With RPBE, we obtain for P substituting for Co at the Σ9 (221)[1-10] symmetric tilt grain boundary in fluorite CoSi2 (solute concentration at the boundary of 1 atom/1.27 nm²) (remark: not checked against measurements) an impurity segregation energy at the most favourable site with respect to a substitutional lattice site in bulk CoSi2 (negative = exothermic) of 0.00 eV. Calculations on Al substituting for Si at the coincidence interface of Si-terminated CoSi2(111) with Ta-terminated WC-type TaN(0001) (one solute atom per 0.86 nm², matched at 7:12 surface cells, rotated by 10.9°, TaN strained by -2.2% and -2.2%) with r2SCAN (remark: not checked against measurements; an idealized interface, with no sites tried inside the TaN) yield an impurity segregation energy at the most favourable site with respect to a substitutional lattice site in bulk CoSi2 (negative = exothermic) of -0.37 eV.